{"formula": "tetragonal BaTiO3", "sg": "P4mm", "case": "tetragonal perovskite structure, in tension along [001], other stresses relaxed", "xc": "DFT-r2SCAN", "remark": "in r2SCAN the structure is unstable, or nearly so, even before it's strained; the structure may change to another form before the highest stress", "length of the most stretched Ba–O bond at 27.5% tensile strain [angstrom]": 2.847, "length of the most stretched Ba–O bond at 30% tensile strain [angstrom]": 2.863, "length of the most stretched Ba–O bond at 32.5% tensile strain [angstrom]": 2.881, "length of the most stretched Ba–O bond at 35% tensile strain [angstrom]": 2.901, "length of the most stretched Ba–O bond at 37.5% tensile strain [angstrom]": 2.924, "length of the most stretched Ba–O bond at 40% tensile strain [angstrom]": 2.950}